Calculated properties

Calculations on the (1 0 0) face of ordered Ge0.5Si0.5O2 (P21) (thickness t = 4.3 Å) with PBEsol yield a surface energy of 0.48 J m⁻².
With SevenNet-0 (machine-learned potential), we obtain for the (0 0 1) face of cubic strontium disilicide (thickness t = 8.1 Å) a surface energy of 0.48 J m⁻².
With PET-MAD-S 1.6 (machine-learned potential), we obtain for the (11-20) surface of HfZrN2 (P-6m2) (6.3 Å film) a surface energy of 2.65 J m⁻².
Calculations on the (11-20) surface of Li4CaMgSi2 (R3m) (6.7 Å film) with r2SCAN+D4 (remark: doubtful: it includes the strain energy of another functional's geometry) yield a surface energy of 0.76 J m⁻².
Calculations on the (11-20) surface of NaCrSe2 (R-3m) (5.5 Å film) with r2SCAN yield a surface energy of 0.80 J m⁻².
Calculations on the (1 1 0) face of LaTh3Zn2 (Fmm2) (thickness t = 9.7 Å) with PET-MAD-S 1.6 (machine-learned potential) yield a surface energy of 1.14 J m⁻².
Calculations on the (11-20) face of MgY2C2 (P-6m2) (thickness t = 3.7 Å) with r2SCAN (remark: doubtful: it includes the strain energy of another functional's geometry) yield a surface energy of 0.87 J m⁻².
Calculations on the (0001) face of Li3Ag (P63/mmc) (thickness t = 11.6 Å) with PW91 (remark: doubtful: it includes the strain energy of another functional's geometry) yield a surface energy of 0.64 J m⁻².
Calculations on the (11-20) face of ordered AlP0.5Sb0.5 (P3m1) (thickness t = 6.1 Å) with r2SCAN yield a surface energy of 0.65 J m⁻².
Calculations on the (101) surface of rutile TiO2 (P42/mnm) (7.4 Å film) with LDA (remark: doubtful: it includes the strain energy of another functional's geometry) yield a surface energy of 1.50 J m⁻². Experiment gives TiO2 (rutile, P42/mnm) a mean surface energy of 2.2 J/m² (calorimetry).
Calculations on the (1 1 0) face of NaCl-type calcium telluride (thickness t = 8.9 Å) with LDA yield a surface energy of 0.75 J m⁻².
Calculations on the (1 0 0) face of Cu2As (P4/nmm) (thickness t = 9.6 Å) with LDA (remark: doubtful: it includes the strain energy of another functional's geometry) yield a surface energy of 1.09 J m⁻².